Calculated properties

Compound  Space group  Case  Theory  Remark  Result
fluorinated monoclinic HfO₂(001) surface with 7.6 bridging F atoms per nm²  -  C atom (bonded to O and 2 C; one of 2 alike) of intact adsorbed acetylacetone (enol), coverage 0.95 per nm²  HSE06 ΔSCF on r2SCAN+rVV10 geometries  not checked against measurements; one of several forms of this termination; the surface is metastable, as it has a lower form; less sure, as electrons probably drifted into a level that the hole pulls down  C 1s CLS relative to the C bonded to O and 2 C in gas-phase acetylacetone (Hacac), with C–O bond 1.25 Å and C–C bonds 1.43 to 1.50 Å 0.67 eV
intermediate in the aqueous cleavage of the Ge-O bond of Ge(OH)3-OSiH3 (a cluster model of SiGe's oxide) by HF2⁻  -  2 further explicit waters, etchant at 1 mol/L, associative path; at this point: adduct  ωB97M-V/SMD//B3LYP-D4  -  Wiberg bond order (WBO) of the germanium–oxygen bond to the leaving group 0.68; IAO partial charge of the central Ge 1.76 e; IAO charge on the leaving O -0.99 e; Wiberg index of the Ge–F bond just formed 0.45
reaction Ta(cyclo[CCHCHCHCH])(CO)4* → Ta(CO)4* + cyclo[CCHCHCHCH]* on N-terminated ε-TaN(10-11)  -  -  rev-vdW-DF2  this method missed its lab check; an adsorbate's ring lies on the surface, and has nearly left its metal  activation energy from the adsorbed reactant 0.43 eV
monoclinic ZrO2  P21/c  Nb on Zr's site, net spin 0 μB at charge +1 and 1 μB at charge 0  HISS  the host also self-traps holes; such values missed their lab check  spectral width of the emission at T = 0 K (h⁺ capture, initial q = 0) 0.61 eV
amorphous gallium zinc oxide with an atomic Ga:Zn ratio of 5:1  -  Ga atom (bonded to 4 O at 1.84 to 1.86 Å), defect-free, quenched sample 6  r2SCAN with semicore states  such values missed their lab check; a learned potential made the glass  nuclear quadrupole coupling constant C_Q of ⁷¹Ga 18.1 MHz
amorphous oxide with a metal composition of In:Ga:Zn = 1:3:2  -  O atom (bonded to 1 In and 2 Ga; 3.66 Å from the defect) at interstitial H (charge +1; as a hydroxyl; nearest metals Ga at 2.5 Å, Ga at 2.5 Å, Ga at 3.3 Å, Zn at 3.4 Å and Ga at 3.5 Å)  r2SCAN  not checked against measurements; a learned potential made the glass; without the cell's charged background, about 0.2 eV higher per unit of positive charge; with the core hole its sign may differ  initial-state O 1s core-level binding energy shift relative to the O average in the defect-free film 0.13 eV; initial-state ΔBE(O 1s) vs. the same atom without the defect 0.06 eV
amorphous indium zinc oxide with an atomic In:Zn ratio of 5:1  -  In atom (bonded to 6 O; to 7 O without the defect; 3.69 Å from the defect) at an O vacancy holding one H (charge +1; as H on metal; the missing O was bonded to 1 In and 2 Zn; nearest metals Zn at 1.8 Å, Zn at 1.9 Å, In at 2.0 Å, In at 3.2 Å and In at 3.7 Å)  r2SCAN  such values missed their lab check, which had only other elements; a learned potential made the glass; the sign means little, as η is near 1  ¹¹⁵In nuclear quadrupole coupling constant (C_Q) -243 MHz; η (EFG) 0.99
nitrided SiO₂ layer on the basal faces of 4H-SiC  -  interstitial H (charge +1; 0.2 Å into the amorphous SiO2 from the interface at the C face (000-1) of 4H-SiC; nearest its centre are H at 0.0 Å, N at 1.0 Å and Si at 2.4 Å) in a stack  PBEsol on HSE06 geometries  atoms' shifts narrowly missed their lab check; one small model of the interface  change in initial-state N 1s binding energy caused by the defect at one atom 1.0 Å from its centre 2.36 eV; defect-induced initial-state Si 2p binding-energy shift averaged over 2 atoms 2.4 Å from the defect center 0.80 eV; change in initial-state Si 2p binding energy caused by the defect at one atom 2.5 Å from its centre 0.81 eV; change in initial-state O 1s binding energy caused by the defect at one atom 2.6 Å from its centre 0.59 eV; change in initial-state O 1s binding energy caused by the defect at one atom 3.0 Å from its centre 0.49 eV; change in initial-state O 1s binding energy caused by the defect at one atom 3.1 Å from its centre 0.49 eV
TiO₂ termination of the clean tetragonal SrTiO₃(001) surface  -  etch step CH2F2(g) → CH2F (on 1 O and 1 Ti) + F (on 1 Ti) (CH2F2 breaking its C-F bond), 1.21 nm² cell  transition-state theory on ωB97M-V//r2SCAN+rVV10  not checked against measurements  log10 of the rate of passing over the activation barrier in s⁻¹ per available site, gas reactant at 1 Torr, 25 °C -13.3; log10 of the rate of passing over the activation barrier in s⁻¹ per available site, gas reactant at 1 Torr, 250 °C -7.2; log10 of the rate of passing over the activation barrier in s⁻¹ per available site, gas reactant at 1 Torr, 600 °C -3.7; log10 of the surface reaction rate constant in s⁻¹ at 25 °C, from the adsorbed state -12.1; log10 of the surface reaction rate constant in s⁻¹ at 250 °C, from the adsorbed state -1.6; log10 of the surface reaction rate constant in s⁻¹ at 600 °C, from the adsorbed state 4.1
amorphous InGaZnO₄ with 6.9 OH groups/nm²  -  N atom (in C3H10NOSn; bonded to 2 C and Sn, and to Ga of the surface) of the adsorbed product of the step O-SnMe(NMe2)2* + H2O → O-SnMe(NMe2)(OH)* + HNMe2 (earlier: SnMe(NMe2)3 binds at O-H and loses NMe2 as HNMe2), coverage 0.86 per nm²  PBEsol ΔSCF on r2SCAN+rVV10 geometries  not checked against measurements; one small patch, and a learned potential made the glass; the surface is metastable, as it has a lower form; the product may have lower forms  core-level N 1s binding-energy shift (relative to N bonded to 2 C and Sn in gaseous SnMe(NMe2)3) 0.63 eV
hexagonal VN  P6̄m2, #187  vacancy-mediated migration of iron, on V's site, paired with a vacancy of V  PBEsol on r2SCAN geometries  not checked against measurements  binding energy of the solute–vacancy pair (positive values mean binding) 0.02 eV
W  Pm-3n  Re migration by the vacancy mechanism, on W's site, paired with a vacancy of W  r2SCAN  -  Bader charge on Re at the saddle point -0.28 e; magnetic moment of Re at the transition state 0 Bohr magnetons; V_rel (saddle point) -7.7 Å3; shortest Re-W interatomic distance at the saddle point 2.58 Å
magnesium-doped InAlP₂ (P-4m2) with [Mg_In] = 1.4×10²¹ cm⁻³ (12.5% of that sublattice)  -  ordered alloy, periodic array of neutral dopants, at the undoped r2SCAN lattice, no spin-orbit coupling  r2SCAN  not checked against measurements  calculated bandgap of the undoped material 1.919 eV
Σ5 (210)[001] symmetric tilt GB in CsCl-type RuAl with Ti on Ru sites  -  2.51 solute atoms per nm²  r2SCAN + Landauer transport  this method missed its lab check on pure metals' clean boundaries; the solute changed the boundary's structure; may not be converged  change in specific resistance relative to the clean grain boundary 0.9 fΩ m²; AR 2.70 fΩ m²; average electron reflection coefficient 78.3 %; Landauer conductance per unit cross-sectional area 0.2897 ×10¹⁵ S/m²
gaseous Mn(MeCp)(CO)  -  name: carbonyl(methylcyclopentadienyl)manganese  CCSD(T)//ωB97X-D3(BJ)  spin-contaminated  adiabatic IE 5.94 eV
amorphous Ga-Zn oxide (Ga:Zn = 1:5)  -  O atom (bonded to 1 Ga and 3 Zn; 2.91 Å from the defect) (the lower in shift of 2 such) at interstitial H (charge -1; as a hydroxyl; nearest metals Ga at 2.2 Å, Ga at 2.5 Å, Zn at 2.6 Å, Zn at 2.6 Å and Zn at 2.9 Å)  r2SCAN  not checked against measurements; a learned potential made the glass; it may ionize in a larger cell; metals trap two of the electrons, and in HSE06 such forms are almost never as stable as charge +1; without the cell's charged background, about 0.2 eV higher per unit of positive charge; with the core hole its sign may differ  initial-state O 1s core-level binding energy shift relative to the O average in the defect-free film 0.25 eV; initial-state ΔBE(O 1s) vs. the same atom without the defect 0.19 eV